Calculated properties

Calculations on Sn3Ge4SeTe6 in C2/m with TPSS (remark: doubtful: it includes the strain energy of another functional's geometry) yield a formation energy of -0.2 eV/atom.